crystal	symmetry	theory	result
C₈H₁₀FeO₄	#2	r2SCAN+rVV10	exfoliation energy 9.7 meV/Å²; exfoliation energy 7 meV/atom; layer ionisation energy 3.24 eV; layer electron affinity 2.56 eV
YOCl	#166	r2SCAN+rVV10	exfoliation energy 13.0 meV/Å²; exfoliation energy 27 meV/atom; layer ionisation energy 8.32 eV; layer electron affinity 3.47 eV
RhSnS4	P2/m	r2SCAN+rVV10	exfoliation energy 27.6 meV/Å²; exfoliation energy 105 meV/atom; exfoliation energy from a better stacking 32.6 meV/Å²; layer states at Fermi level 0.57 per eV per atom; layer work function 6.67 eV
As₃Se₄	#166	r2SCAN+rVV10	exfoliation energy 21.1 meV/Å²; exfoliation energy 40 meV/atom; layer states at Fermi level 0.44 per eV per atom; layer work function 4.49 eV; layer thickness between outermost nuclei 9.28 Å
ZrNI	Pmmn	r2SCAN+rVV10	exfoliation energy 15.6 meV/Å²; exfoliation energy 40 meV/atom; layer ionisation energy 6.20 eV; layer electron affinity 4.44 eV
MnSnSe₄ (manganese tin selenide)	#10	r2SCAN+rVV10	exfoliation energy 17.9 meV/Å²; exfoliation energy 71 meV/atom; exfoliation energy from a better stacking 20.3 meV/Å²; layer states at Fermi level 0.08 per eV per atom; layer band overlap 0.09 eV
ScPSe2S2	P-1	r2SCAN+rVV10	exfoliation energy 15.5 meV/Å²; exfoliation energy 54 meV/atom; layer ionisation energy 6.34 eV; layer electron affinity 4.56 eV
CoPd₂Te₆ (cobalt palladium telluride)	#162	r2SCAN+rVV10	exfoliation energy 38.8 meV/Å²; exfoliation energy 177 meV/atom; layer states at Fermi level 0.21 per eV per atom; layer work function 5.00 eV; layer thickness between outermost nuclei 2.89 Å
AlSiAsSe	#156	r2SCAN+rVV10	exfoliation energy 15.4 meV/Å²; exfoliation energy 46 meV/atom; exfoliation energy from a better stacking 16.4 meV/Å²; layer step in vacuum level 0.77 eV
Mn₂Ga₂Se₅ (manganese gallium selenide)	#164	r2SCAN+rVV10	exfoliation energy 16.3 meV/Å²; exfoliation energy 23 meV/atom; layer ionisation energy 4.42 eV; layer electron affinity 4.03 eV
MnV2Br6	C2/m	r2SCAN+U+rVV10	exfoliation energy 13.2 meV/Å²; exfoliation energy 55 meV/atom; layer ionisation energy 5.97 eV; layer electron affinity 3.05 eV
C₁₂H₁₂Eu₂O₁₆	#2	r2SCAN+rVV10	exfoliation energy 30.0 meV/Å²; exfoliation energy 39 meV/atom; exfoliation energy without relaxing the layer 39.3 meV/Å²; layer ionisation energy 6.49 eV
Y₂MoTe₃O₁₂	#62	r2SCAN+rVV10	exfoliation energy 38.6 meV/Å²; exfoliation energy 62 meV/atom; exfoliation energy without relaxing the layer 49.0 meV/Å²
C₁₄H₁₆FeN₂O₆	#14	r2SCAN+rVV10	exfoliation energy 21.5 meV/Å²; exfoliation energy 35 meV/atom; exfoliation energy without relaxing the layer 31.0 meV/Å²; layer ionisation energy 3.18 eV; layer electron affinity 1.95 eV
MnAsTe₄	#10	r2SCAN+rVV10	exfoliation energy 21.5 meV/Å²; exfoliation energy 94 meV/atom; exfoliation energy from a better stacking 23.5 meV/Å²; layer states at Fermi level 0.43 per eV per atom; layer work function 5.07 eV
C₉H₄MnN₂O₄	#14	r2SCAN+rVV10	exfoliation energy 28.8 meV/Å²; exfoliation energy 38 meV/atom; layer ionisation energy 4.99 eV; layer electron affinity 2.67 eV; layer thickness between outermost nuclei 6.64 Å
YbSnBr₄ (ytterbium tin bromide)	#10	r2SCAN+rVV10	exfoliation energy 11.2 meV/Å²; exfoliation energy 59 meV/atom; layer ionisation energy 3.77 eV; layer electron affinity 3.40 eV
MoO(OH)	#11	r2SCAN+U+rVV10	exfoliation energy 79.1 meV/Å²; exfoliation energy 181 meV/atom; exfoliation energy without relaxing the layer 102.0 meV/Å²; layer ionisation energy 4.23 eV
In2S3	P-3m1	r2SCAN+rVV10	exfoliation energy 16.4 meV/Å²; exfoliation energy 41 meV/atom; exfoliation energy from a better stacking 17.2 meV/Å²; layer ionisation energy 7.24 eV
In₂Se₅ (indium selenide)	#12	r2SCAN+rVV10	exfoliation energy 18.4 meV/Å²; exfoliation energy 80 meV/atom; exfoliation energy from a better stacking 18.8 meV/Å²; layer ionisation energy 5.71 eV
MnGeI4	C2/m	r2SCAN+U+rVV10	exfoliation energy 13.1 meV/Å²; exfoliation energy 66 meV/atom; layer ionisation energy 6.01 eV
C₁₄H₂₀Co₃N₂₂O₁₀	#2	r2SCAN+rVV10	exfoliation energy 16.6 meV/Å²; exfoliation energy 24 meV/atom; layer ionisation energy 4.95 eV; layer electron affinity 3.49 eV
BiO(IO3)	Pca21	r2SCAN+rVV10	exfoliation energy 49.7 meV/Å²; exfoliation energy 66 meV/atom; layer ionisation energy 6.06 eV
SnP2Se3S3	R3	r2SCAN+rVV10	exfoliation energy 16.1 meV/Å²; exfoliation energy 60 meV/atom; layer step in vacuum level 0.28 eV